First-principles data

G0W0+BSE run on AlSiCN (space group P3m1), at 2 GPa finished: BSE refractive index at 589 nm = 2.468